Computed values

When a (100) slab of Ca-Sc-Hf-Bi compound Ca2ScHfBi4 (P2/m, no. 10) (Bi-terminated, with CaHf beneath and, on the other side, Bi-terminated, with CaSc beneath) is calculated with r²SCAN+rVV10, the mean surface energy γ is 1.12 J/m2 and the mean tensile surface stress τ (in-plane average) is 0.9 N/m.
We ran r2SCAN on a (11-1) slab of Ba2SrMoO6 (barium strontium molybdenum oxide) (C2/m, no. 12) (O-terminated, with 2 Ba beneath and, on the other side, O-terminated, with SrMoO2 beneath) and found that its mean surface energy γ is 0.78 J/m2, its occupied surface-state energy referenced to the valence band top is 0.42 eV and its mean tensile surface stress τ (in-plane average) is 1.0 N/m.
We ran r2SCAN on the (10-11) surface of Fe3Co2Al3 (R3m) (ending in Fe over Fe and Co and, on the other side, ending in Al over Co, Al, Fe and Al) and found that its mean surface energy γ is 2.39 J/m2 and its mean tensile surface stress τ (in-plane average) is 1.8 N/m.
When a (111) slab of Ba3MgO (barium magnesium oxide) (Pm-3m, no. 221) (O-terminated, with Ba3Mg beneath and, on the other side, Ba3Mg-terminated, with O beneath) is calculated with r²SCAN+rVV10, the mean surface energy γ is 0.60 J/m2 and the mean tensile surface stress τ (in-plane average) is -0.4 N/m.
We ran r2SCAN on the (110) surface of Pd3Ag2S (P4132) (ending in 2 Ag (out of Ag2S) over 2 Ag and, on the other side, ending in S (out of Ag2S) over 2 Pd) and found that its mean surface energy γ is 1.01 J/m2 and its mean tensile surface stress τ (in-plane average) is 1.1 N/m.
We ran r2SCAN on a (10-11) slab of Nb3VSn2C2 (niobium vanadium tin carbide) (P3m1, no. 156) (Sn-terminated, with Nb and C beneath and, on the other side, Nb-terminated, with C beneath) and found that its mean surface energy γ is 1.76 J/m2 and its mean tensile surface stress τ (in-plane average) is 2.5 N/m.
We ran r2SCAN on a (101) slab of Sc-Mn-Al compound ScMn4Al8 (I4/mmm, no. 139) (terminated by a half layer of Al, with Al and Mn2Al2 beneath and, on the other side, terminated by a half layer of Al, with ScMn2Al2 beneath) and found that its mean surface energy γ is 1.68 J/m2 and its mean tensile surface stress τ (in-plane average) is 0.2 N/m.
We ran r2SCAN on a (110) slab of Yb2MnS4 (ytterbium manganese sulfide) (Fd-3m, no. 227) (YbMnS2-terminated, with YbS2 beneath and, on the other side, YbS2-terminated, with YbMnS2 beneath) and found that its mean surface energy γ is 0.68 J/m2 and its mean tensile surface stress τ (in-plane average) is 0.1 N/m.
We ran r2SCAN on a (0001) slab of Ti-Pt-Ga compound TiPtGa (P6_3/mmc, no. 194) (terminated by a half layer of Ti, with PtGa beneath) and found that its mean surface energy γ is 1.40 J/m2 and its mean tensile surface stress τ (in-plane average) is 0.7 N/m.
When a (101) slab of Hf-Pd-In-Bi compound Hf2Pd2InBi (I-42d, no. 122) (HfBi-terminated, with Pd and HfIn beneath and, on the other side, Pd-terminated, with HfBi, Pd and HfIn beneath) is calculated with r2SCAN, the mean surface energy γ is 1.51 J/m2 and the mean tensile surface stress τ (in-plane average) is 1.4 N/m.
We ran r2SCAN on a (001)-oriented calcium titanate surface (Cmcm, no. 63) (Ca2O2-terminated, with O beneath and, on the other side, O-terminated, with Ti2O2 beneath) and found that its mean surface energy γ is 1.25 J/m2, its occupied surface-state energy referenced to the valence band top is 0.88 eV and its mean tensile surface stress τ (in-plane average) is 0.8 N/m.
When a (011) slab of Ho2CuGe6 (holmium copper germanide) (Amm2, no. 38) (Ge-terminated, with Ge and Cu beneath and, on the other side, Ge-terminated, with Ho, Ge and Ge beneath) is calculated with r2SCAN, the mean surface energy γ is 0.88 J/m2 and the mean tensile surface stress τ (in-plane average) is 1.2 N/m.